Calculated properties

When iron substituting for lanthanum in A-La2O3 (charge +1, spin 3, about Cs symmetry, nucleus: La with 7 O at 2.33 to 2.71 Å, 3.38 Å from the atom with the most spin) is calculated with hybrid DFT (HSE06) (remark: hardly checked against measurements for such a metal; the isotropic part lacks core polarization), the eigenvalue of the ¹³⁹La hyperfine interaction tensor with the smallest absolute value is 3.87 MHz, the intermediate-magnitude principal value of the HFC tensor A(¹³⁹La) is 3.99 MHz and the largest-magnitude principal value of the ¹³⁹La hyperfine tensor is 5.63 MHz.